crystal; space group; functional; result
tetragonal SnCu5P; P4/mmm; r²SCAN; "unscreened plasma energy of free electrons 5.66 eV; least unscreened plasma energy over polarisations 5.24 eV; lowest plasmon 15.50 eV; sunlight absorbed by an opaque piece 42 %; daylight through a 10 nm film 32 %; width of hyperbolic range 0.00 eV"
orthorhombic SnNiAs; Pmn21; r²SCAN; computed band gap 0.00 eV
orthorhombic Zn4PtY; Cmcm; r²SCAN; volume 17.5 Å³/atom
orthorhombic Ni4Sr3Ge4; Immm; r²SCAN; "colour CIELAB (L*) 76; colour CIELAB (a*) 2; colour CIELAB (b*) 7; colour CIELAB (C*) 7"